DFT results

At the vdW-DF3-opt1 level, BaSrBi4O12 (C2/m) (remark: doubtful: it includes the strain energy of another functional's geometry) shows a mixing enthalpy with respect to P-31m SrBi2O6 and P-31m BaBi2O6 of 6.587 meV atom⁻¹.